Computed values

According to HSE06 on r2SCAN geometries, an O atom (neighbours Zn at 1.94 Å (which has 4 O), Zn at 1.96 Å (5 O), In at 2.30 Å (5 O); 2.32 Å from the defect) at interstitial H (charge 0; as H on metal; nearest metals Zn at 1.8 Å, Zn at 1.9 Å, Ga at 2.5 Å, Zn at 2.8 Å and Ga at 3.2 Å) in a-InGaZnO4 obtained at a quenching rate of 3 K ps⁻¹ (remark: a learned potential made the glass; the structure isn't a minimum in HSE06; this form is never the stable one in HSE06) has an isotropic ¹⁷O hyperfine coupling of -36.0 MHz, a principal ¹⁷O hyperfine value (smallest in size) of -2.0 MHz, a principal ¹⁷O hyperfine value (middle in size) of -3.0 MHz and a principal ¹⁷O hyperfine value (largest in size) of -103 MHz.